At the r²SCAN level, LaCaGe₂ (Amm2) shows a plasma frequency of 2.75 eV, a √⟨v_F²⟩ of 3.35 ×10⁵ m/s, a ρ_0 × λ of 23.7 ×10⁻¹⁶ Ω m², a lowest plasma frequency ω_p of 2.07 eV, a max. plasma freq. of 3.67 eV and a ρ_0λ along the best axis of 14.8 ×10⁻¹⁶ Ω m².
According to r²SCAN, YNb2O6 (C2/m) has a plasma frequency of 1.47 eV, a √⟨v_F²⟩ of 2.62 ×10⁵ m/s, a ρ_0 × λ of 61.6 ×10⁻¹⁶ Ω m², a lowest plasma frequency ω_p of 0.09 eV, a max. plasma freq. of 2.54 eV and a ρ_0λ along the best axis of 20.6 ×10⁻¹⁶ Ω m².